Computed values

Within HSE06 hybrid DFT, a neutral native lithium interstitial in Li2MgO4Ti [I-4m2] (pure-element reservoirs, 40-atom supercell) (remark: doubtful: it includes the strain energy of another functional's geometry) is found to have a defect formation enthalpy ΔH_f of 0.64 eV. Within r2SCAN+D3(BJ), Br substituting for Se (site 6 of 7) in Sn3GeSSe7 [P3m1] (1 in 21) is found to have a calculated energy of the lowest unoccupied state relative to the highest occupied state of 0.000 eV and a calculated widest gap in the density of states around E_F of 0.385 eV. Within r2SCAN+rVV10, a neutral Mg interstitial in Mg2Sc2Cu [I4/mmm] (25-atom cell, from the pure elements) is found to have a defect formation enthalpy ΔH_f of 2.19 eV. Within PBEsol+DMFT, BaRh3Zn2 [P6/mmm] is found to have a maximum dynamically screened moment of a d shell in the paramagnetic state of 0.147 Bohr magnetons, a maximum short-time (τ = 0) d-shell moment of 1.093 Bohr magnetons and a QP mass enhancement of 1.293. Co5Fe2Ti [I4/mmm] was studied in optPBE-vdW (remark: doubtful), where its D(E) averaged from about 0.2 eV below to about 0.2 eV above E_F equals 1.108 states/eV per atom, its near-E_F spin polarization equals -74.18 % and its maximum local spin moment equals 2.669 Bohr magnetons. The (100) face of In2Nb5 [C2/m] (14.9 Å thick layer) was studied in GAM, where its calculated E_g equals 0.00 eV. Au3Ni4 [I4/mmm] was studied in GGA-PBEsol, where its incompressibility equals 194 GPa. Within GGA-PBEsol, a carbon atom occupying a nitrogen lattice site (site 3 of 3) in Ga4N3P [Pm] (1 of 12 replaced) (remark: doubtful) is found to have a M_tot per cell of 0.258 Bohr magnetons and a maximum local spin moment of 0.030 Bohr magnetons. Within GGA-PBEsol, CoMn [Pm-3m] is found to have a D(E) averaged from about 0.4 eV below to about 0.4 eV above E_F of 0.887 states/eV per atom, a near-E_F spin polarization of 73.10 % and a maximum local spin moment of 2.732 Bohr magnetons. AsBr2SbSr4 [I-4m2] was studied in r2SCAN meta-GGA, where its electron band mass equals 0.40 mₑ. Fe2Ge3Mn3 [P63/mcm] was studied in GGA-PBEsol, where its net magnetization equals 1.47 μB per atom. Within DFT-LDA, a gold atom occupying a silver lattice site in AgW4 [I4/m] (1 of 5 replaced) is found to have a D(E) averaged from about 0.4 eV below to about 0.4 eV above E_F of 0.791 states/eV per atom. A gold atom occupying a silver lattice site in AgMg4SrZn2 [R-3m] (1 of 4 replaced) was studied in PET-MAD-S 1.6 (machine-learned potential), where its substitution energy equals -0.95 eV. The (110) face of CNbTa3 [C2/m] (9.4 Å thick layer) was studied in GGA-PBEsol, where its work function equals 3.64 eV. The (100) face of HgMg2Se4Zn [I-42m] (14.8 Å thick layer) was studied in HSEsol, where its E_vac − E_VBM equals 6.14 eV. The (001) face of CrN3Sr2 [P-1] (18.1 Å thick layer) was studied in CHGNet 0.3.0 (machine-learned potential), where its E_surf equals 0.38 J m⁻².